First-principles data

1. CaPb3Ge2O8 (C2, no. 5): PBEsol (remark: doubtful: the cell and its end members may not have kept one structure) energy of mixing from Ca2GeO4 and Pb2GeO4 in the Fddd structure 1.354 meV/atom